r2SCAN+U predicts that the (001) surface of Sc3WO7 (C2221) (ending in half a plane of Sc2O3 over 2 O, from the bulk band edges) has an EA of 2.98 eV. r2SCAN with HSE06 band edges gives an As substitutional on Ge (As_Ge) in BaGeF6 (R-3m) a (-/+) level relative to the valence band maximum of 5.25 eV and a (-/+) level's depth below the conduction band minimum of 3.31 eV. r2SCAN predicts that the YCuAl (11-21) surface (P-62m) (outermost layer 2 Cu, subsurface 2 Y) has a work function Φ of 3.41 eV. HSE06 predicts that the Ga vacancy (V_Ga) in Ba2YGaTe5 (Cmc21) has a (-/+) level relative to the valence band maximum of 0.71 eV and a (-/+) level's depth below the conduction band minimum of 0.37 eV.